Computed values

## bare (010) surface of NiSi (space group Pnma, b < a and b < c), F atom (bonded to C; one of 6 alike) of intact adsorbed hexafluorobutadiene, coverage 0.89 per nm²
r2SCAN ΔSCF on r2SCAN+rVV10 geometries results
remark: not checked against measurements; the thin slab distorts; the surface is metastable, as it has a lower form; at best metastable, as a reacted form is lower
ΔE_B(F 1s) + Φ(adsorbate-free surface), relative to the average over 6 F bonded to C in gaseous C4F6: -3.53 eV
initial-state part of the F 1s shift (relative to F bonded to C in gaseous C4F6, a mean over 6 such atoms, after adding the adsorbate-free surface's work function): -1.05 eV
final-state (screening) part of the F 1s shift (relative to F bonded to C in gaseous C4F6, a mean over 6 such atoms, after adding the adsorbate-free surface's work function): -2.48 eV

## gas-phase abstraction Ru(cod)(CO)3 + H → Ru(cyclo[CH2CH2CHCHCH2CHCHCH])(CO)3 + H2, cod: 1,5-cyclooctadiene
transition-state theory with Eckart tunneling on PBE0-D3(BJ)//ωB97X-D3(BJ) results
remark: not checked against measurements
log₁₀ of the rate coefficient in cm³ molecule⁻¹ s⁻¹ at 100 °C in the high-pressure limit: -11.1
log₁₀ of the rate coefficient in cm³ molecule⁻¹ s⁻¹ at 200 °C in the high-pressure limit: -11.0
log₁₀ of the rate coefficient in cm³ molecule⁻¹ s⁻¹ at 300 °C in the high-pressure limit: -10.9
log₁₀ of the rate coefficient in cm³ molecule⁻¹ s⁻¹ at 400 °C in the high-pressure limit: -10.8

## elementary step Al(C2H5)3* → Al(C2H5)2* + C2H5* on Al3Sc(111) (Al/Sc termination) precovered with 5.2 I per nm², 1.16 nm² cell
optB88-vdW//rev-vdW-DF2 results
remark: the same calculation in rev-vdW-DF2 missed its lab check on clean surfaces' barriers; the saddle has no imaginary mode on a rigid slab; it binds differently on the clean surface
change in apparent activation energy relative to the clean surface, both measured from the gas phase: 0.80 eV

## clean α-Al2O3(0001) slab, P atom (bonded to 3 Cl, and to Al of the surface) of intact adsorbed PCl3, coverage 0.73 per nm²
r2SCAN+rVV10 results
remark: at best metastable, as a reacted form is lower
smallest bonded P–Cl distance: 2.01 Å
P-Cl bond length (max): 2.02 Å
interatomic distance of the P-Al bond (adsorbate to substrate): 2.50 Å
perpendicular height above the outermost heavy atom of the adsorbate-free substrate: 2.7 Å

## NH3* → NH2* + H* on Ru(0001) with 1.9 Me-amd per nm², 1.59 nm² cell, Me-amd: N,N'-dimethylacetamidinate
rev-vdW-DF2 results
N-H bond length in the transition state (breaking bond): 1.41 Å
TS imaginary mode frequency with a frozen slab (absolute value): 1207 cm-1
q_Bader(ads) at the TS: -0.14 e
change in forward activation energy on including zero-point energy: -0.17 eV

## non-crystalline HfO2 carrying 6.7 fluorine atoms per nm² of surface, surface Hf atom (bonded to 3 O and 3 F, and to O of the adsorbate; 2.7 Å below the adsorbate-free surface's top heavy atom) beside intact adsorbed MeOH, coverage 0.84 per nm²
HSE06 ΔSCF on r2SCAN+rVV10 geometries results
remark: its lab check passed, but had no case like this; one small patch, and a learned potential made the glass; the surface is metastable, as it has a lower form; its calibration, in a metal, may not carry over; a bond of the surface opens; less sure for a transition metal in a compound
BE(Hf 4f7/2) relative to E_vac of the surface prior to adsorption (single-line experimental calibration): 22.60 eV

## hexagonal lanthanum oxide, N-on-O substitution, net spin 1 μB at charge 0 and 0 μB at charge -1
HISS results
remark: the host also self-traps holes; such barriers missed their lab check, and real ones can be far lower
height of the crossing point above the initial-state minimum in the configuration coordinate diagram, hole capture at q = -1: 1.31 eV
Marcus activation energy for hole capture by the defect in charge state -1: 1.20 eV

## tellurobismuthite (bismuth telluride), Re-on-Bi substitution
r2SCAN+rVV10 with HSE06 band edges results
remark: spin-orbit coupling matters here, and is left out; less sure for a partly filled d or f shell; this method missed its lab check
(0/+) level relative to the valence band maximum: 0.71 eV
(0/+) level's depth below the conduction band minimum: 0.14 eV

## α-cristobalite SiO2(101) with a single-silanol density of 4.9 nm⁻², band of the bend of OH bonded to Si (mixed with the Si-O stretch of OH bonded to Si; 2 modes per cell) at the reacting site before the step O-HfBr3* + NH3 → O-HfBr2(NH2)* + HBr (earlier: HfBr4 binds at O-H and loses Br as HBr), 1.6 nm² cell
DFT (PBEsol) results
remark: such values missed their lab check in r2SCAN+rVV10
mean harmonic wavenumber weighted by IR intensity: 891 cm-1

## hydroxylated monoclinic ZrO2 (-111) facet with 4.5 μ-OH groups per nm², N atom (bonded to H, C and Si; accepting an H bond from O) of intact adsorbed SiH2(NHtBu)2, coverage 0.75 per nm²
r2SCAN ΔSCF on r2SCAN+rVV10 geometries results
remark: not checked against measurements; a bond of the surface opens
core-level N 1s binding-energy shift (relative to N bonded to H, C and Si in gaseous SiH2(NHtBu)2): -0.76 eV
initial-state part of the N 1s shift (relative to N bonded to H, C and Si in gaseous SiH2(NHtBu)2): 0.59 eV
final-state (screening) part of the N 1s shift (relative to N bonded to H, C and Si in gaseous SiH2(NHtBu)2): -1.35 eV

## zinc-blende cadmium telluride, interstitial H atom
r2SCAN+rVV10 with HSE06 band edges results
upper limit of the stable charge-state range: 1 e
lowest stable charge state q: -1 e

## an extra F atom in amorphous Ru70Ta30, mean over cells, without zero-point energy
PBEsol on rescaled r2SCAN geometries results
remark: not checked against measurements; an unconverged hop may be higher; for H in metallic glasses such barriers are mostly above the measured ones; a learned potential made the glass
activation energy Q_p for permeation from gaseous F2 on a per-atom basis: 0.33 eV

## Ge (Fd-3m), Cr on Ge's site at the 30° Shockley partial, Burgers vector 1/6⟨112⟩, line along ⟨110⟩, glide plane (111), core structure: glide set, with its core atoms paired along the line, one defect per 16.1 Å of line
r2SCAN meta-GGA results
remark: not checked against measurements
ε(0/-1) − E_VBM in the bulk: 0.32 eV

## Cu3Al (Pmmn), free-standing 0.6 nm diameter [010] nanowire, with the a axis shorter than b, 12 atoms per repeat, as Al3Cu9, 300 K, current along the wire
r2SCAN meta-GGA results
remark: not checked against measurements; partly reconstructed from the ideal cut
ballistic conductance at -0.2 eV relative to the Fermi level: 3.50 G₀
ballistic conductance at -0.1 eV relative to the Fermi level: 4.30 G₀
ballistic conductance at +0.1 eV relative to the Fermi level: 4.04 G₀
ballistic conductance at +0.2 eV relative to the Fermi level: 4.62 G₀

## a-In-Ga-O (cation ratio In:Ga = 1:5), O atom (bonded to 2 In and 2 Ga; 2.49 Å from the defect) at an O vacancy (charge 0; the missing O was bonded to 4 Ga; nearest metals Ga at 1.5 Å, Ga at 2.0 Å, Ga at 2.3 Å, Ga at 2.4 Å and Ga at 3.3 Å)
HSE06 on r2SCAN geometries results
remark: such values missed their lab check; a learned potential made the glass
¹⁷O C_Q: -3.32 MHz

## Se-doped cubic BN (F-43m) with 6.25% of the N sites substituted (5.3×10²¹ cm⁻³), periodic array of neutral dopants, at the undoped r2SCAN lattice, no spin-orbit coupling
TASK on r2SCAN geometries results
remark: the same calculation in HSE06 missed its lab check
electron effective mass from the plasma frequency: 0.457 m0
unscreened plasma frequency: 4.00 eV

## clean AlN(10-10), reaction AlCl3(g) → AlCl2* + Cl* (dissociative adsorption; AlCl2 goes to the N atom and Cl to the Al atom) at two top atoms that face each other across a trough (bare Al and bare N), 1.23 nm² cell
r2SCAN+rVV10 results
remark: its k-points omit Γ, so the gap may be too wide
calculated thin-slab band gap with surface states for the starting surface: 3.42 eV
calculated E_gap (thin slab, incl. surface states, TS): 3.04 eV
calculated E_gap (thin slab, incl. surface states, products adsorbed): 3.04 eV

## melt-quenched amorphous InGaZnO4 (quench rate 3 K/ps), O atom (bonded to 1 In, 1 Ga and 1 Zn; 2.86 Å from the defect) at an O vacancy with one H 2.9 Å away (charge -1; as H on metal; the missing O was bonded to 3 In; the metals nearest to the vacant site are In at 1.9 Å, In at 1.9 Å, In at 2.0 Å, Zn at 2.9 Å and Ga at 3.5 Å)
r2SCAN meta-GGA results
remark: such values missed their lab check; a learned potential made the glass; metals trap two of the electrons, and in HSE06 such forms are almost never as stable as charge +1; includes a lasting rearrangement of the glass
¹⁷O C_Q: 4.99 MHz
electric field gradient asymmetry parameter: 0.59

## wurtzite GaN (P63mc), In on Ga's site next to a vacancy of Ga, charge -1, spin 1, about Cs symmetry, nucleus: Ga with 4 N at 1.87 to 1.97 Å, 3.86 Å from the atom with the most spin
DD-PBE0 on HSE06 geometries results
remark: the isotropic part lacks core polarization
Fermi contact term for ⁶⁹Ga: -5.16 MHz
axial hyperfine coupling constant b of ⁶⁹Ga (with A∥ = a + 2b): 0.18 MHz

## bare Ta(110), ordered monolayer of the carboxylic acid C12H22O2 (R-COOH → RCOO* + ½ H2, R = undec-10-enyl), 4.35 molecules per nm², 1 per cell
BEEF-vdW on rev-vdW-DF2 geometries results
remark: this kind of calculation missed its lab check; such changes were mostly too negative; a carboxylate has bent over, and binds through its carbon too
overlayer-induced change in work function ΔW: -1.17 eV

## ordered GeSe0.25S0.75 (P-1), Rh-on-Ge substitution, an ordered alloy, on the 2i site with 2 S + 1 Se neighbours at a mean 2.48 Å
r2SCAN+rVV10 results
nearest-neighbour Rh–S distance, charge state -3: 2.30 Å
off-centre displacement of the Rh atom at charge -3: 1.02 Å

## (100) LiF surface, ligand transfer F* + Hacac → acac* + HF, which hands acac to a top Li atom (originally bonded to 5 F), 1.18 nm² cell
RPBE//r2SCAN+rVV10 results
remark: not checked against measurements
adsorption energy E_ads prior to reaction, with negative values for exothermic adsorption: 0.27 eV

## isolated Ni(ads) at step B (triangular microfacet) of Au(111)
transition-state theory on RPBE with r2SCAN+rVV10's prefactor results
remark: the same calculation in r2SCAN+rVV10 missed its lab check on barriers; the adatom is metastable, as it's lower once it enters or rearranges the surface
terrace site-to-site jump frequency per path at 25 °C: 1.8e+10 s⁻¹
terrace site-to-site jump frequency per path at 100 °C: 4.4e+10 s⁻¹

## the transition state of the gas-phase protolysis Si(CH3)3(N(CH3)2) + HBr → SiBr(CH3)2(N(CH3)2) + CH4, singlet path
ωB97X-D3(BJ) results
Si···C separation in the bond undergoing cleavage: 2.15 Å
order of the breaking silicon-carbon bond from Mayer analysis: 0.60
H···Br separation in the bond undergoing cleavage: 1.92 Å
order of the breaking hydrogen-bromine bond from Mayer analysis: 0.41
Si-Br distance (forming bond): 3.23 Å
Mayer bond order (MBO) of the Si–Br bond being formed: 0.15

## Hf0.5Zr0.5O2 (polar orthorhombic, No. 29) doped with Ca and W on 3.12% and 3.12% of the cation sites respectively, stress-free, one quasi-random Hf15Zr15CaWO64 cell, uniform polarization reversal through the tetragonal structure
HSE06 on r2SCAN+rVV10 geometries results
calculated energy band gap (at the transition state): 4.30 eV

## TiN (Fm-3m), Sc on Ti's site
r2SCAN meta-GGA results
QTAIM atomic charge q(Sc): 1.77 e
Sc magnetic moment: 0 μ_B
minimum Sc-N distance: 2.16 Å

## clean monoclinic WO3(001), ordered monolayer of the phosphonic acid C7H9O3P (R-PO(OH)2 → RPO3H* + H*, R = benzyl, H* on a surface anion)
BEEF-vdW on rev-vdW-DF2 geometries results
remark: not checked against measurements; a small difference, which magnifies errors; at one density or more, protons moved, so the layer isn't quite the equation's product
grafting energy per additional molecule between grafting densities of 1.84 and 3.69 nm⁻² (negative = favourable): -1.8 eV

## pentamolybdenum trisilicide (I4/mcm), W5Si3-type structure, in tension along [110], other stresses relaxed
r2SCAN meta-GGA results
transverse strain perpendicular to the loading direction and to [001] at 1% tensile strain: -0.3 %
transverse strain perpendicular to the loading direction and to [001] at 2.5% tensile strain: -0.7 %
transverse strain perpendicular to the loading direction and to [001] at 5% tensile strain: -1.3 %
transverse strain perpendicular to the loading direction and to [001] at 7.5% tensile strain: -2.0 %
transverse strain perpendicular to the loading direction and to [001] at 10% tensile strain: -2.7 %

## MoSi2 (I4/mmm), Mo-Si divacancy
r2SCAN meta-GGA results
remark: this method missed its lab check on diffusion in compounds; a lower path may exist; uses lower magnetic states in which it wasn't relaxed; may not be converged with the cell's size
activation energy for diffusion in the basal plane (formation + migration), stoichiometric crystal at 300 °C: 8.11 eV
activation energy for diffusion along c (formation + migration), stoichiometric crystal at 300 °C: 8.90 eV

## the aqueous cleavage of the Si-C bond of Si(OH)3-CH3 (a cluster model of a low-k organosilicate) by acid hydrolysis with H3O⁺, 4 further explicit waters, etchant at 1 mol/L, dissociative path
LC-ωPBE-D3(BJ)/SMD//B3LYP-D4 results
remark: this method missed its lab check; the change with temperature is unreliable; a structure keeps a stray imaginary mode; probably too high, as the hydronium must stay beside the bond
common logarithm of the transition-state theory (TST) rate per bond per second in 1 molar etchant at 80 °C: -13.6
common logarithm of the transition-state theory (TST) rate per bond per second in 1 molar etchant at 160 °C: -10.3

## pristine Co(0001) surface, reaction BCl3 → BCl2* + Cl* (dissociative adsorption), 0.84 nm² cell
r2SCAN+rVV10 results
ZPE(TS) − ZPE(adsorbed state): -0.01 eV
ZPE correction to the transition state energy, referenced to the separated reactants: -0.03 eV
zero-point correction to E_ads before reaction: -0.02 eV
zero-point vibrational contribution to the energy of reaction, with the separated reactants as the zero of energy and the product as the final state: -0.02 eV

## amorphous oxide with a metal composition of In:Ga:Zn = 3:1:1, In atom (bonded to 5 O; 3.97 Å from the defect) at an O vacancy with one H 2.8 Å away (charge -1; as H on metal; the missing O was bonded to 3 In and 1 Ga; the metals nearest to the vacant site are Ga at 1.4 Å, In at 2.0 Å, In at 2.5 Å, In at 3.6 Å and Ga at 3.9 Å)
HSE06 on r2SCAN geometries results
remark: such values missed their lab check, which had only other elements; a learned potential made the glass; metals trap two of the electrons, and in HSE06 such forms are almost never as stable as charge +1
nuclear quadrupole interaction constant C_Q(¹¹⁵In): 161 MHz